We ran r²SCAN on HSE06 geometries on a defect pair of B on the Si site and As on the Si site in low quartz (SiO2) (charge -1, spin 1/2, about C1 symmetry, nucleus: O with 1 Si at 1.61 Å and 1 As at 1.76 Å, 1.76 Å from the atom with the most spin) (remark: this charge is never the stable one) and found that its quadrupole coupling eQVzz/h of ¹⁷O is -7.56 MHz and its net spin on the atom (in its Voronoi cell) is 0.025 electrons.
We ran HSE06 on r²SCAN+rVV10 geometries on a freestanding HfO2 membrane with (001) faces and 8 cation layers, derived from the monoclinic P21/c polymorph (F substituted for O at 2 F per O, 2 O replaced per 26 Å² on each face) (remark: not checked against measurements; the k-mesh can miss a band edge) and found that its ionisation energy (mean of both faces) is 10.39 eV, its electron affinity (mean of both faces) is 4.64 eV and its theoretical band gap (counting any surface states) is 5.74 eV.
When gaseous InMe2(SiH3) is calculated with PBE0-D3(BJ), the dipole moment is 1.02 D, the HOMO energy is -6.87 eV, the theoretical HOMO-LUMO gap is 5.31 eV, the zero-point energy is 247.2 kJ/mol, the standard entropy at 298 K is 418 J/(mol K) and the harmonic wavenumber of the strongest infrared band is 852 cm-1.
When a Zn atom (bonded to 5 O; 2.66 Å from the defect) at interstitial H (charge +1; as a hydroxyl; nearest metals Ga at 2.5 Å, Zn at 2.6 Å, Zn at 2.7 Å, In at 2.7 Å and Zn at 3.1 Å) in InGaZnO4 (amorphous) is calculated with HSE06 on r²SCAN geometries (remark: such values missed their lab check; a learned potential made the glass), the quadrupole coupling C_Q of ⁶⁷Zn is 13.8 MHz.
When the band of the up-and-down vibration of H bonded to three Ru (mixed with the rock of CH3 bonded to O; one mode per cell) at the reacting site before the step OMe* + H* → MeOH (earlier: MeOH dissociates at a bond to H) on bare Ru(0001) surface (simulation cell of 1.0 nm²) is calculated with r²SCAN+rVV10 (remark: such values missed their lab check in r2SCAN+rVV10), the harmonic wavenumber is 1159 cm-1.
When one impact of a neutral 50 eV Ar atom on adsorbate-free buckled-dimer Si(100)-p(2×2) surface (incident at 75° from the normal, on a line that passes 1.56 Å from Si at the top and 1.55 Å from Si 0.7 Å below the top, slab at 0 K, depths below the host's highest atom, negative above it) is calculated with r²SCAN molecular dynamics (remark: one trajectory, not a mean), the gain in potential energy (at 132.9 fs) is 3.50 eV and the gain in potential energy (at 173.7 fs) is 3.27 eV.
When Al:HfO2 in the antipolar Pbca phase, 18.8 cation% Al, with compensating V_O on 4.69% of O sites (fully relaxed Hf26Al6O61 supercell, one special quasi-random structure) is calculated with DFT-LDA (remark: not checked against measurements), the theoretical band gap (counting any defect levels) is 3.97 eV.
When the surface reaction CH3C(O)CHCHCHCHCH(ads) + O(ads) → CH2C(O)CHCHCHCHCH(ads) + OH(ads) on Mo(110) is calculated with harmonic transition-state theory on r²SCAN+rVV10//rev-vdW-DF2 (remark: the same calculation in rev-vdW-DF2 missed its lab check on barriers; the barrier may be too low, as DFT didn't follow the whole path), the log10 of the forward rate constant in s⁻¹ (200 °C, per site at unit coverages) is -1.4, the log10 of the forward rate constant in s⁻¹ (300 °C, per site at unit coverages) is 1.0, the log10 of the forward rate constant in s⁻¹ (400 °C, per site at unit coverages) is 2.7 and the log10 of the backward rate constant in s⁻¹ (300 °C, per site at unit coverages) is 5.5.
When an O atom (bonded to 4 In; 2.65 Å from the defect) at an O vacancy holding one H (charge -1; as H on metal; the missing O was bonded to 3 In; nearest metals In at 2.1 Å, In at 2.2 Å, In at 2.3 Å, In at 2.6 Å and In at 3.6 Å) in a-InGaZnO (In:Ga:Zn = 10:1:1) is calculated with r2SCAN meta-GGA (remark: such values missed their lab check; a learned potential made the glass; it may ionize in a larger cell; metals trap two of the electrons, and in HSE06 such forms are almost never as stable as charge +1), the quadrupole coupling C_Q of ¹⁷O is 1.93 MHz and the field-gradient asymmetry η is 0.51.